First-principles data

[r2SCAN meta-GGA] AgLi₂SbS₄ (I4̄, no. 82): electron mass (in the ab plane) = 0.53 m_e, electron mass (along c) = 0.64 m_e
[r2SCAN meta-GGA] SnTlCsO₃ (C2/c, no. 15): electron mass (at 10° from [10−1]) = 0.69 m_e, electron mass (at 23° from the normal to the ab plane) = 0.73 m_e, electron mass (along b) = 0.81 m_e
[r2SCAN meta-GGA] V₄Ca₆BaO₁₇ (R3̄m, no. 166): electron mass (in the ab plane) = 29 m_e
[r2SCAN meta-GGA] IrSn3S (C2/c): electron mass (along b) = 0.11 m_e, electron mass (at 5° from [101]) = 0.31 m_e, electron mass (at 5° from [10−1]) = 1.1 m_e
[r2SCAN meta-GGA] SrI₂·2H₂O (C2/c, no. 15): electron mass (along b) = 0.29 m_e, electron mass (across that direction) = 0.30 m_e
[r2SCAN+U] Ti2VO6 (P42/mnm): electron mass (in the ab plane) = 4.4 m_e, electron mass (along c) = 4.5 m_e
[r2SCAN meta-GGA] CaCuP2O7 (P-1): electron mass (along [110]) = 9.7 m_e, electron mass (at 4° from [1−10]) = 24 m_e
[r2SCAN+rVV10] HgNaCsSe (P4/nmm, no. 129): electron mass (in the ab plane) = 0.24 m_e, electron mass (along c) = 0.76 m_e
[r2SCAN meta-GGA] NaGaC₂O₆ (R3̄, no. 148): electron mass (in the ab plane) = 0.75 m_e, electron mass (along c) = 1.7 m_e
[r2SCAN+rVV10] C₄H₆Cl₂CuN₂O₂ (Pc, no. 7): electron mass (at 5° from a) = 24 m_e
[r2SCAN+rVV10] C₈H₂₂I₆N₂ (P1̄, no. 2): electron mass (at 13° from [1−11]) = 0.79 m_e, electron mass (at 25° from [1−1−1]) = 20 m_e, electron mass (at 28° from [11−1]) = 35 m_e
[r2SCAN+U] Li7Co3Mn2O12 (C2/m): electron mass (at 3° from a) = 5.1 m_e, electron mass (along b) = 5.2 m_e, electron mass (at 3° from the normal to the ab plane) = 16 m_e
[r2SCAN+U] W₄O₂₄P₅ (Cc, no. 9): electron mass (at 11° from c) = 20 m_e, electron mass (along b) = 32 m_e
[r2SCAN+U] TiPdNi₂O₆ (R3, no. 146): electron mass (in the ab plane) = 2.5 m_e, electron mass (along c) = 1.0 m_e
[r2SCAN+rVV10] MnScInSe3 (P21/m): electron mass (at 13° from c) = 0.80 m_e, electron mass (along b) = 0.84 m_e, electron mass (at 13° from the normal to the bc plane) = 1.4 m_e
[r2SCAN+rVV10] XeF₃ (P2₁/c, no. 14): electron mass (at 20° from the normal to the ab plane) = 1.7 m_e, electron mass (at 20° from a) = 2.4 m_e, electron mass (along b) = 3.7 m_e
[r2SCAN meta-GGA] Pt₃ZnO₆ (Cmmm, no. 65): electron mass (along c) = 1.4 m_e, electron mass (along b) = 3.2 m_e, electron mass (along a) = 3.2 m_e
[r2SCAN+rVV10] PbO (lead(II) oxide) (Pmn2₁, no. 31): electron mass (along c) = 0.25 m_e, electron mass (along a) = 0.31 m_e, electron mass (along b) = 0.53 m_e
[r2SCAN meta-GGA] PaBa₂TlO₆ (C2/m, no. 12): electron mass (at 11° from the normal to the bc plane) = 2.2 m_e, electron mass (at 11° from c) = 3.4 m_e, electron mass (along b) = 8.0 m_e
[r2SCAN meta-GGA] Cr₄Al₂Se₉ (P3̄c1, no. 165): electron mass (in the ab plane) = 0.63 m_e, electron mass (along c) = 0.55 m_e
[r2SCAN+rVV10] VSe₂Br₂ (P1̄, no. 2): electron mass (at 24° from a) = 3.5 m_e, electron mass (at 16° from the normal to the ac plane) = 6.6 m_e, electron mass (at 16° from c) = 15 m_e
[r2SCAN+rVV10] C₇H₁₀N₂O₂ (P1̄, no. 2): electron mass (at 18° from the normal to the ab plane) = 3.4 m_e, electron mass (at 21° from [1−10]) = 8.4 m_e, electron mass (at 19° from [01−1]) = 11 m_e
[r2SCAN+rVV10] Tb₂PmRb₃Te₆ (C2/m, no. 12): electron mass (along a) = 0.42 m_e, electron mass (along b) = 0.42 m_e, electron mass (normal to the ab plane) = 0.72 m_e
[r2SCAN meta-GGA] Ba3InRu2O9 (P63/mmc): electron mass (in the ab plane) = 12 m_e
[r2SCAN+rVV10] C₁₁H₈BrNO₃ (P1̄, no. 2): electron mass (at 15° from b) = 3.7 m_e, electron mass (at 28° from a) = 17 m_e, electron mass (at 23° from [101]) = 24 m_e
[r2SCAN meta-GGA] SrFr₂F₄ (I4/mmm, no. 139): electron mass (in the ab plane) = 0.40 m_e, electron mass (along c) = 0.46 m_e
[r2SCAN+U+rVV10] MnPbCaCl₆ (P3̄1c, no. 163): electron mass (in the ab plane) = 1.2 m_e, electron mass (along c) = 0.90 m_e
[r2SCAN+rVV10] C₁₂H₁₆BN₆NaS₃ (P1̄, no. 2): electron mass (at 10° from [110]) = 2.9 m_e, electron mass (at 15° from [1−1−1]) = 5.8 m_e, electron mass (at 9° from [1−11]) = 6.7 m_e
[r2SCAN+rVV10] RbBiBeS3 (P21/m): electron mass (at 6° from [101]) = 0.41 m_e, electron mass (along b) = 0.89 m_e, electron mass (at 3° from [10−1]) = 6.6 m_e
[r2SCAN+rVV10] HfCsSe₂F (P2₁/m, no. 11): electron mass (along b) = 0.25 m_e
[r2SCAN+rVV10] C₁₆H₁₅N (P2₁, no. 4): electron mass (at 10° from the normal to the ab plane) = 1.3 m_e, electron mass (along b) = 3.1 m_e, electron mass (at 10° from a) = 6.3 m_e
[r2SCAN+rVV10] SrIn(BF4)F2 (P1): electron mass (at 2° from a) = 0.49 m_e, electron mass (at 21° from [01−1]) = 2.1 m_e, electron mass (at 11° from [1−1−1]) = 3.2 m_e